DFT results

melt-quenched amorphous InGaZnO4 (quench rate 270 K/ps), O atom (bonded to 2 In and 1 Zn; 3.73 Å from the defect) at interstitial H (charge +1; as a hydroxyl; nearest metals Zn at 2.4 Å, Zn at 2.6 Å, In at 2.7 Å, Ga at 3.0 Å and In at 3.0 Å) | r2SCAN meta-GGA (remark: such values missed their lab check; a learned potential made the glass; includes a lasting rearrangement of the glass) | electric quadrupole coupling constant C_Q of the O-17 nucleus: 3.65 MHz | asymmetry parameter of the nuclear quadrupole interaction: 0.33